Simulation summary

a shorted capacitor of polar (Pca21) Hf0.5Zr0.5O2 (001) between Mo(110) electrodes (8 cation planes thick, ordered alloy, bcc Mo strained to fit the film, abrupt single-domain model, polarization counted from cubic fluorite, with W in place of the metal of the electrode's first plane at its top interface, polarized away from the top interface) was studied in LDA on r2SCAN+rVV10 geometries (remark: the same calculation in HSE06 missed its lab check), where its electron Schottky barrier height with polarization pointing away from the interface equals 1.22 eV, its n-type Schottky barrier with polarisation pointing towards the interface equals 1.30 eV, its depth of the valence-band maximum below the electrode Fermi level (P away from the interface) equals 2.76 eV and its hole barrier Φh at the interface with positive bound polarization charge equals 2.68 eV.
Within TASK on r2SCAN+rVV10 geometries, FE Hf0.5Zr0.5O2(111) (Pca2_1) between (111)-oriented rhodium plates with no voltage across them (6 cation planes thick, ordered alloy, fcc Rh strained to fit the film, abrupt single-domain model, polarization counted from cubic fluorite, with 1/2 O added and 1/2 H added for each outermost cation at its top interface, polarized away from the top interface) (remark: the same calculation in HSE06 missed its lab check) is found to have an electron Schottky barrier height with polarization pointing away from the interface of 2.69 eV, an n-type Schottky barrier with polarisation pointing towards the interface of 2.62 eV, a depth of the valence-band maximum below the electrode Fermi level (P away from the interface) of 2.65 eV and a hole barrier Φh at the interface with positive bound polarization charge of 2.72 eV.
a short-circuited Mo(110)/wurtzite Al0.67Sc0.33N(0001)/Mo(110) capacitor (8 cation planes thick, ordered alloy with zigzag chains of the rarer cation, bcc Mo strained to fit the film, abrupt single-domain model, with Hf in place of all the outermost cations at its top interface, polarized away from the top interface) was studied in TASK on r2SCAN+rVV10 geometries (remark: the same calculation in HSE06 missed its lab check), where its electron Schottky barrier height with polarization pointing away from the interface equals 1.23 eV, its n-type Schottky barrier with polarisation pointing towards the interface equals 1.79 eV, its depth of the valence-band maximum below the electrode Fermi level (P away from the interface) equals 2.73 eV and its hole barrier Φh at the interface with positive bound polarization charge equals 2.17 eV.
(001)-oriented polar orthorhombic Hf0.5Zr0.5O2 (space group Pca2_1) between short-circuited titanium-terminated TiN(111) electrodes (8 cation planes thick, ordered alloy, rock-salt TiN strained to fit the film, abrupt single-domain model, polarization counted from cubic fluorite, with Hf in place of all the outermost cations at its top interface, polarized toward the top interface) was studied in HSE06 band edges on the r2SCAN+rVV10 line-up (remark: this method missed its lab check), where its electron Schottky barrier height with polarization pointing away from the interface equals 1.33 eV, its n-type Schottky barrier with polarisation pointing towards the interface equals 1.41 eV, its depth of the valence-band maximum below the electrode Fermi level (P away from the interface) equals 4.46 eV and its hole barrier Φh at the interface with positive bound polarization charge equals 4.38 eV.
Within RPBE on r2SCAN+rVV10 geometries, a short-circuited Ag(111)/wurtzite Ga0.67Sc0.33N(0001)/Ag(111) capacitor (8 cation layers, ordered zigzag chains of the minority cation, mismatch taken up by straining the fcc Ag, abrupt interfaces, no domain walls) (remark: the same calculation in HSE06 missed its lab check) is found to have an electron Schottky barrier height with polarization pointing away from the interface of 2.21 eV, an n-type Schottky barrier with polarisation pointing towards the interface of 1.48 eV, a depth of the valence-band maximum below the electrode Fermi level (P away from the interface) of 0.93 eV and a hole barrier Φh at the interface with positive bound polarization charge of 1.66 eV.
a short-circuited Pt(111)/wurtzite Al0.67Sc0.33N(0001)/Pt(111) capacitor (8 cation planes, zigzag-chain alloy, strained fcc platinum electrodes, atomically sharp interfaces, single domain, Nb interlayer substituting the first metal plane of the top electrode, polarization pointing toward the top electrode) was studied in r2SCAN+rVV10 (remark: the same calculation in HSE06 missed its lab check; an electrode reconstructed), where its electron Schottky barrier height with polarization pointing away from the interface equals 1.84 eV, its n-type Schottky barrier with polarisation pointing towards the interface equals 1.68 eV, its depth of the valence-band maximum below the electrode Fermi level (P away from the interface) equals 1.42 eV and its hole barrier Φh at the interface with positive bound polarization charge equals 1.58 eV.
a hexagonal wurtzite Al0.75Y0.25N(0001) slab between the Hf-terminated (111) surfaces of two HfN electrodes shorted together (tFE = 8 cation layers, ordered alloy (minority-cation zigzag chains), B1-HfN strained to match the FE, single domain, abrupt electrode/FE interfaces) was studied in r2SCAN+rVV10 (remark: the same calculation in HSE06 missed its lab check), where its electron Schottky barrier height with polarization pointing away from the interface equals 0.62 eV, its n-type Schottky barrier with polarisation pointing towards the interface equals 1.12 eV, its depth of the valence-band maximum below the electrode Fermi level (P away from the interface) equals 2.68 eV and its hole barrier Φh at the interface with positive bound polarization charge equals 2.18 eV.
Within RPBE on r2SCAN+rVV10 geometries, a shorted MFM stack of RuAl(110)/o-Hf0.5Zr0.5O2(001) (Pca21)/RuAl(110) (8 cation planes thick, ordered alloy, CsCl-type RuAl strained to fit the film, abrupt single-domain model, polarization counted from cubic fluorite, with 1 O added for each outermost cation at its top interface, polarized toward the top interface) (remark: the same calculation in HSE06 missed its lab check) is found to have an electron Schottky barrier height with polarization pointing away from the interface of 1.43 eV, an n-type Schottky barrier with polarisation pointing towards the interface of 1.38 eV, a depth of the valence-band maximum below the electrode Fermi level (P away from the interface) of 2.72 eV and a hole barrier Φh at the interface with positive bound polarization charge of 2.77 eV.
Within TASK on r2SCAN+rVV10 geometries, (001)-oriented polar orthorhombic ZrO2 (space group Pca2_1) between short-circuited titanium-terminated TiN(111) electrodes (8 cation planes thick, rock-salt TiN strained to fit the film, abrupt single-domain model, polarization counted from cubic fluorite, with 1/2 O added for each outermost cation at its top interface, polarized away from the top interface) (remark: the same calculation in HSE06 missed its lab check; a band edge is near the Fermi level in r2SCAN+rVV10, so carriers may spill into the film; electrons in the film probably pin an interface's barrier) is found to have an electron Schottky barrier height with polarization pointing away from the interface of 0.68 eV, an n-type Schottky barrier with polarisation pointing towards the interface of 0.10 eV, a depth of the valence-band maximum below the electrode Fermi level (P away from the interface) of 4.45 eV and a hole barrier Φh at the interface with positive bound polarization charge of 5.03 eV.
a shorted metal-ferroelectric-metal structure of Pca2_1 HfO2(111) with Ru(0001) as top and bottom electrodes (6 cation planes thick, hcp Ru strained to fit the film, abrupt single-domain model, polarization counted from cubic fluorite, with 1/2 O removed and 1/2 F added for each outermost cation at its top interface, polarized away from the top interface) was studied in LDA on r2SCAN+rVV10 geometries (remark: the same calculation in HSE06 missed its lab check), where its electron Schottky barrier height with polarization pointing away from the interface equals 1.51 eV, its n-type Schottky barrier with polarisation pointing towards the interface equals 1.95 eV, its depth of the valence-band maximum below the electrode Fermi level (P away from the interface) equals 2.78 eV and its hole barrier Φh at the interface with positive bound polarization charge equals 2.34 eV.
Within PBEsol with a finer k-mesh on r2SCAN+rVV10 geometries, a shorted metal-ferroelectric-metal structure of Pca2_1 ZrO2(001) with Nb(110) as top and bottom electrodes (8-cation-plane slab, niobium in the bcc structure strained in plane to fit the ferroelectric, abrupt interfaces, no domain walls, polarization taken relative to the cubic CaF2-type phase) (remark: the same calculation in HSE06 missed its lab check) is found to have an n-type Schottky barrier with polarisation pointing towards the interface of 0.63 eV.
FE Hf0.5Zr0.5O2(111) (Pca2_1) between (111)-oriented platinum plates with no voltage across them (6 cation planes thick, ordered alloy, fcc Pt strained to fit the film, abrupt single-domain model, polarization counted from cubic fluorite, with Si in place of all the outermost cations at its top interface, polarized toward the top interface) was studied in TASK on r2SCAN+rVV10 geometries (remark: the same calculation in HSE06 missed its lab check; an electrode reconstructed; rough, as the potential in the film isn't linear), where its electron Schottky barrier height with polarization pointing away from the interface equals 2.67 eV, its n-type Schottky barrier with polarisation pointing towards the interface equals 2.26 eV, its depth of the valence-band maximum below the electrode Fermi level (P away from the interface) equals 2.60 eV and its hole barrier Φh at the interface with positive bound polarization charge equals 3.00 eV.
Within RPBE on r2SCAN+rVV10 geometries, a shorted capacitor of tetragonal (P4mm) PbZr0.5Ti0.5O3 (001) between Pd(001) electrodes (17 cation planes thick, ending in PbO, ordered alloy, fcc Pd strained to fit the film, single domain) (remark: the same calculation in HSE06 missed its lab check; an interface reacted) is found to have an electron Schottky barrier height with polarization pointing away from the interface of 1.61 eV, an n-type Schottky barrier with polarisation pointing towards the interface of 1.82 eV, a depth of the valence-band maximum below the electrode Fermi level (P away from the interface) of 0.87 eV and a hole barrier Φh at the interface with positive bound polarization charge of 0.67 eV.
a shorted metal-ferroelectric-metal structure of Pca2_1 Hf0.5Zr0.5O2(001) with W(110) as top and bottom electrodes (8 cation planes thick, ordered alloy, bcc W strained to fit the film, abrupt single-domain model, polarization counted from cubic fluorite, with V in place of all the outermost cations and 1/2 O added for each outermost cation at its top interface, polarized toward the top interface) was studied in HSE06 band edges on the r2SCAN+rVV10 line-up (remark: this method missed its lab check; sensitive to spin), where its electron Schottky barrier height with polarization pointing away from the interface equals 2.05 eV, its n-type Schottky barrier with polarisation pointing towards the interface equals 2.96 eV, its depth of the valence-band maximum below the electrode Fermi level (P away from the interface) equals 3.74 eV and its hole barrier Φh at the interface with positive bound polarization charge equals 2.83 eV.
a hexagonal wurtzite ZnO(0001) slab between the Ti-terminated (111) surfaces of two TiC electrodes shorted together (8 cation layers thick, rock-salt TiC strained to match the film, single domain) was studied in r2SCAN+rVV10 (remark: the same calculation in HSE06 missed its lab check; the electrode is strained by up to 5.7%; an interface reacted; sensitive to the k-mesh; a band edge is near the Fermi level in r2SCAN+rVV10, so carriers may spill into the film), where its electron Schottky barrier height with polarization pointing away from the interface equals -1.23 eV, its n-type Schottky barrier with polarisation pointing towards the interface equals 0.41 eV, its depth of the valence-band maximum below the electrode Fermi level (P away from the interface) equals 2.41 eV and its hole barrier Φh at the interface with positive bound polarization charge equals 0.77 eV.
a w-GaN(0001) capacitor with NiO2-terminated LaNiO3(001) electrodes under short-circuit boundary conditions (N = 8 cation layers, cubic (Pm-3m) perovskite LaNiO3 electrodes in-plane strained to the film, one domain) was studied in spin-polarized r2SCAN+rVV10 on geometries relaxed without spin (remark: the same calculation in HSE06 missed its lab check; an electrode reconstructed; an interface reacted; sensitive to spin; in GaN, electron barriers came out too high and hole barriers too low), where its electron Schottky barrier height with polarization pointing away from the interface equals 1.20 eV, its n-type Schottky barrier with polarisation pointing towards the interface equals 0.88 eV, its depth of the valence-band maximum below the electrode Fermi level (P away from the interface) equals 1.12 eV and its hole barrier Φh at the interface with positive bound polarization charge equals 1.45 eV.